- Li2LaBiSe3S (space group Pm): r²SCAN ε(0) 46.0
- CsRb3Pb4I12 (space group Pm, #6): PBEsol ΔE_f -1.19 eV/atom
- InZrTe (space group P4/nmm): HISS density of states within about 0.2 eV of the Fermi energy 0.402 states/eV per atom
- SnSi5 (space group I-4m2), +2.4% uniaxial strain along [110]: PBEsol wavenumber of the lowest-lying optical phonon at the Brillouin zone centre (negative if imaginary) 82.10 cm^-1, lattice thermal conductivity (κ_xx + κ_yy + κ_zz)/3 at 300 K 37.12 W/m·K, κ_lat ⊥ c at 300 K 43.74 W/m·K, direction-averaged lattice contribution to the thermal conductivity at 300 K with every element isotopically pure 40.11 W/m·K
- Ca2LaLu (space group P4mm, #99): LDA density of states within about 0.2 eV of the Fermi energy 1.222 states/eV per atom, average Fermi velocity 1.780 10⁵ m/s
- Ti2W (space group I4/mmm, #139), +3% isotropic strain within the (001) plane: PBEsol wavenumber of the lowest-lying optical phonon at the Brillouin zone centre (negative if imaginary) 165.8 cm^-1
- PtNi2Si4 (space group R-3m, #166): PBEsol wavenumber of the lowest-lying optical phonon at the Brillouin zone centre (negative if imaginary) 72.92 cm^-1
- Pb4SeTe3 (space group Cmmm): PET-MAD-S 1.6 (machine-learned potential) cell volume per atom 33.8 Å³ per atom
- kesterite Cu2ZnGeS4, +3% isotropic strain within the (110) plane: rev-vdW-DF2 total energy per atom referenced to zero strain 14.25 meV atom⁻¹, average of the two in-plane principal stresses (tension taken as positive) 3.836 GPa
- TaRu5 (space group Cmmm, #65): LDA density of states within about 0.2 eV of the Fermi energy 1.010 states/eV per atom
- Pt4AgTiCu4 (space group Pmmm, #47): BLYP density of states within about 0.4 eV of the Fermi energy 0.516 states/eV per atom
- MnFe7 (space group Fm-3m, #225), lattice parameters set to MnNi7 values: LDA theoretical energy gap 0.00 eV
- Ge4AsP3Se4 (space group P1): HSE06+D3(BJ) cell volume per atom 22.2 Å³ per atom
- HfAlSi (space group P3212): rSCAN cell volume per atom 17.2 Å³ per atom
- β-Ga2O3, -2.4% isotropic strain within the (100) plane: B3PW91 theoretical energy gap 4.54 eV; vs measured: unstrained Ga2O3 (C2/m): band gap = 4.9 eV (direct)
- BaAu2GeSe4 (space group I222, #23): PET-MAD-S 1.6 (machine-learned potential) (remark: without LO-TO splitting) highest Γ-point phonon frequency 260 cm^-1
- HgZn3Se4 (space group R3m, #160): PBEsol (remark: doubtful) lattice thermal conductivity (κ_xx + κ_yy + κ_zz)/3 at 300 K 2.194 W/m·K, κ_L,c(300 K) 0.862 W/m·K, direction-averaged lattice contribution to the thermal conductivity at 300 K with every element isotopically pure 2.252 W/m·K
- PtB2 (space group Pmmn, #59): AM05 cell volume per atom 9.7 Å³ per atom
- orthorhombic SiSe2, under an applied pressure of 2 GPa: r2SCAN+rVV10 theoretical energy gap 1.70 eV; vs measured: SiSe2 (phase not stated) at ambient pressure: band gap = 2.4 eV
- Sr6STeSe4 (space group C2/m): r²SCAN density ρ 4.410 g/cm3, mean nearest-neighbour distance 3.092 Å, unit-cell parameter a 7.731 Å, lattice constant b 13.39 Å, unit-cell parameter c 7.720 Å, conventional unit-cell parameter β 109.3 degrees
- In4AlN5 (space group R3m, #160), -4.5% strain applied along the [1-100] axis: r²SCAN total energy per atom referenced to zero strain 14.93 meV atom⁻¹, uniaxial normal stress (compression negative) -6.898 GPa
- Na2KAt3 (space group P-3m1, #164): PBEsol theoretical energy gap 2.55 eV
- AuSn2In (space group I-4m2, #119): r²SCAN cell volume per atom 24.0 Å³ per atom
- AgY2ScC (space group P4/mmm, #123): HSE06 bulk modulus K 83 GPa